Calculated properties

| Compound | Case | Functional | Remark | ¹⁷O C_Q [MHz] |
|---|---|---|---|---|
| InGaZnO4 with an amorphous structure | O atom (bonded to 2 In and 1 Ga; 2.86 Å from the defect) at an O vacancy (charge +2; the missing O was bonded to 3 In; nearest metals In at 2.1 Å, In at 2.2 Å, In at 2.2 Å, Zn at 3.0 Å and In at 3.2 Å) | LAK on r2SCAN geometries | such values missed their lab check; a learned potential made the glass | 4.93 |